{"compound": "Ca-La-Ir compound CaLaIr", "space_group": "Pnma", "method": "r2SCAN meta-GGA", "states at the Fermi level [per eV per atom]": 0.35}
{"compound": "Y-Co-Zn compound Y2CoZn", "space_group": "P2_1/m", "method": "r2SCAN meta-GGA", "states at the Fermi level [per eV per atom]": 0.72}